DFT results

According to the RPA on the volume (on r²SCAN's orbitals), orthorhombic CdMg2Se2Te (Cmc2_1, #36) has a volume by the RPA of 28.88 Å³ per atom.
At the the RPA on the volume (on r²SCAN's orbitals) level, KB6 (Pm-3m) shows a volume by the RPA of 10.69 Å³ per atom.
At the the RPA on the volume (on r²SCAN's orbitals) level, FeB-type SiTi (Pnma, #62) shows a volume by the RPA of 14.88 Å³ per atom.
According to the RPA on the volume (on r²SCAN's orbitals), orthorhombic CaN4Th3 (Cmmm, #65) has a volume by the RPA of 16.91 Å³ per atom.
At the the RPA on the volume (on r²SCAN's orbitals) level, tetragonal AgCd2InSe4 (I-42m, #121) shows a volume by the RPA of 28.02 Å³ per atom.
At the the RPA on the volume (on r²SCAN's orbitals) level, monoclinic NiSi2Th2 (C2/m, #12) shows a volume by the RPA of 20.97 Å³ per atom.
At the the RPA on the volume (on r²SCAN's orbitals) level, tetragonal CuKTe2Zn (I-4m2, #119) shows a volume by the RPA of 27.09 Å³ per atom.
At the the RPA on the volume (on r²SCAN's orbitals) level, tetragonal HfMgN2 (I4_1/amd, #141) shows a volume by the RPA of 11.09 Å³ per atom.